When DyAlGe in Cmcm, No. 63 is calculated with DFT-r2SCAN, the Dy 5d PDOS at E_F (states/eV/Dy atom) is 0.36, the Al 3p PDOS at E_F (states/eV/Al atom) is 0.087, the Ge 4s PDOS at E_F (states/eV/Ge atom) is 0.017 and the Ge 4p PDOS at E_F (states/eV/Ge atom) is 0.22.

We ran DFT-r2SCAN on MgGe(BO₃)₂ in R3̄, No. 148 and found that its effective mass of electrons is 1.10 m_0.